DFT results

r2SCAN+rVV10 gives the reaction O-[C6H15Si]* + Hf(NMe2)4 → O-Hf(NMe2)3* + [C6H15Si]NMe2 (Hf(NMe2)4 = tetrakis(dimethylamido)hafnium) at a full inhibitor layer of butyl(dimethylamino)dimethylsilane (bound by SiMe2(nBu)(NMe2) + H* → SiC6H15* + C2H7N; 2.1 per nm²), less one molecule per cell, on amorphous SiO2 with 4.1 OH per nm² (1.45 nm² cell) (remark: an unconfirmed saddle; one patch of a glass that a learned potential made; the slab has a lower form) a Si–N distance of the forming or breaking bond in the activated complex of 2.37 Å, a Hf–O distance of the forming or breaking bond in the activated complex of 2.56 Å, a Si–O distance of the forming or breaking bond in the activated complex of 1.77 Å and a Hf–N distance of the forming or breaking bond in the activated complex of 2.23 Å.

r2SCAN+rVV10 predicts that the reaction O-[C3H9Si]* + Hf(NEtMe)4 → O-Hf(NEtMe)3* + [C3H9Si]NEtMe (Hf(NEtMe)4 = tetrakis(ethylmethylamido)hafnium) at a full inhibitor layer of (dimethylamino)trimethylsilane (bound by SiMe3(NMe2) + H* → SiC3H9* + C2H7N; 2.5 per nm²) on amorphous HfO₂ with 6.7×10¹⁴ OH/cm² (lateral cell area: 1.19 nm²) (remark: one patch of a glass that a learned potential made) has a Si–N distance of the forming or breaking bond in the activated complex of 3.09 Å, a Hf–O distance of the forming or breaking bond in the activated complex of 3.30 Å, a Si–O distance of the forming or breaking bond in the activated complex of 1.88 Å and a Hf–N distance of the forming or breaking bond in the activated complex of 2.13 Å.